Simulation summary

| Compound | Symmetry | System | Functional | Density of states within about 0.2 eV of the Fermi energy [states/eV per atom] |
|---|---|---|---|---|
| hafnium niobium tin sulfide (Hf₂NbSnS₈) | P2/m | two-dimensional structure, 2-layer | rVV10 | 0.280 |